compound & space group & case & method & result \\
\hline
PtSn₂HfS₈ & C2/m & - & PET-OMAD-S (machine-learned potential) & E_form -0.7 eV per atom \\
Pt₈Sc₂P & P4/mmm & at 1.5 GPa & r²SCAN & lattice parameter along the a axis 3.951 Å; c lattice constant 10.97 Å; D_calc 16.31 g/cm³; ⟨d_NN⟩ 2.635 Å; shortest center-to-vertex distance in the Sc coordination polyhedron 2.794 Å; longest center-to-vertex distance in the Sc coordination polyhedron 2.838 Å \\